Task: estimate the DFT-PBEsol result for NbWRu6Si4 (I4/mmm).
Answer: lattice constant a 4.078 Å, lattice constant c 18.98 Å, density 10.48 g/cm³, mean distance to the nearest neighbour 2.521 Å, shortest distance from W to its first shell of neighbours 2.762 Å and longest distance from W to its first shell of neighbours 3.251 Å

Q: What does DFT (r2SCAN) give for ZnTe (P6422) (-1.6% uniaxial strain along [1-100])?
A: The lattice constant a is 4.249 Å, the lattice constant c is 9.765 Å, the density is 6.238 g/cm³, the mean distance to the nearest neighbour is 2.680 Å, the shortest distance from Zn to its first shell of neighbours is 2.678 Å and the longest distance from Zn to its first shell of neighbours is 2.693 Å.
In experiments on unstrained ZnTe (cubic, F-43m), the density is 5.72 g/cm³ (298 K).

Q: What does DFT (r2SCAN) give for Ti$_6$PdSb (Pm-3)?
A: The lattice constant a is 5.120 Å, the density is 6.375 g/cm³ and the mean distance to the nearest neighbour is 2.568 Å.

Task: estimate the DFT (r2SCAN) result for Sc$_3$Pt$_2$ (P-3m1).
Answer: lattice constant a 4.560 Å, lattice constant c 5.634 Å, density 8.593 g/cm³ and mean distance to the nearest neighbour 2.773 Å

Task: estimate the DFT (r2SCAN) result for Hf$_2$TiMnAl$_3$ (P6mm) (-1% uniaxial deformation along [11-20]) (remark: doubtful).
Answer: lattice constant a 5.217 Å, lattice constant c 5.134 Å, density 7.468 g/cm³, mean distance to the nearest neighbour 2.662 Å, shortest distance from Hf to its first shell of neighbours 2.961 Å and longest distance from Hf to its first shell of neighbours 3.295 Å

Q: What does DFT (r2SCAN) give for Hf$_2$ZrC$_3$ (I4/mmm)?
A: The lattice constant a is 3.298 Å, the lattice constant c is 13.99 Å, the density is 10.56 g/cm³ and the mean distance to the nearest neighbour is 2.318 Å.

Task: estimate the DFT (r2SCAN) result for In$_5$As$_4$Sb (R3m).
Answer: lattice constant a 4.384 Å, lattice constant c 53.73 Å, density 5.544 g/cm³, mean distance to the nearest neighbour 2.660 Å, shortest distance from As to its first shell of neighbours 2.635 Å and longest distance from As to its first shell of neighbours 2.670 Å

Q: What does DFT (r2SCAN) give for CsRbH4N2 (Pm) (-3% biaxial strain in the (001) plane)?
A: The lattice constant a is 4.850 Å, the lattice constant b is 3.975 Å, the lattice constant c is 6.674 Å, the density is 3.259 g/cm³, the mean distance to the nearest neighbour is 1.502 Å and the shortest distance from H to its first shell of neighbours is 1.024 Å.

Task: estimate the DFT-PBEsol result for Ni$_3$Sn (I4/mmm).
Answer: lattice constant a 3.749 Å, lattice constant c 7.081 Å, density 9.836 g/cm³, mean distance to the nearest neighbour 2.578 Å and mean distance from Sn to its 12 nearest neighbours 2.603 Å

Task: estimate the DFT (r2SCAN) result for Sc3Sb2Te (Immm).
Answer: lattice constant a 4.160 Å, lattice constant b 5.878 Å, lattice constant c 12.50 Å, density 5.499 g/cm³, mean distance to the nearest neighbour 2.910 Å and mean distance from Sb to its 6 nearest neighbours 2.922 Å

Q: What does DFT (r2SCAN) give for GaAl$_2$P$_3$ (Imm2)?
A: The lattice constant a is 3.866 Å, the lattice constant b is 11.60 Å, the lattice constant c is 5.464 Å, the density is 2.936 g/cm³ and the mean distance to the nearest neighbour is 2.366 Å.

Q: What does DFT (r2SCAN) give for In$_5$PAs$_4$ (I-4)?
A: The lattice constant a is 9.592 Å, the lattice constant c is 6.067 Å, the density is 5.382 g/cm³ and the mean distance to the nearest neighbour is 2.604 Å.

Task: estimate the DFT (r2SCAN) result for InGaPSb (P3m1) (under biaxial strain of -2% in the (0001) plane).
Answer: lattice constant a 4.140 Å, lattice constant c 7.159 Å, density 5.271 g/cm³, mean distance to the nearest neighbour 2.541 Å, shortest distance from In to its first shell of neighbours 2.545 Å and longest distance from In to its first shell of neighbours 2.714 Å

Task: estimate the r2SCAN+rVV10 result for MoN2F4 (P-1) (+0.8% uniaxial strain along [100]).
Answer: lattice constant a 3.290 Å, lattice constant b 4.462 Å, lattice constant c 7.565 Å, density 3.016 g/cm³, mean distance to the nearest neighbour 1.687 Å and shortest distance from F to its first shell of neighbours 1.874 Å

Task: estimate the DFT (r2SCAN) result for Rb4AuI3 (Cmmm) (at 4 GPa).
Answer: lattice constant a 9.581 Å, lattice constant b 13.61 Å, lattice constant c 4.831 Å, density 4.850 g/cm³, mean distance to the nearest neighbour 3.357 Å and shortest distance from Au to its first shell of neighbours 3.309 Å

Q: What does hybrid DFT (HSE06) give for CsLi2RhCl6 (R-3) (under 6 GPa)?
A: The lattice constant a is 5.906 Å, the lattice constant c is 22.26 Å, the density is 3.427 g/cm³, the mean distance to the nearest neighbour is 2.408 Å and the mean distance from the Li site to its 6 nearest neighbours is 2.435 Å.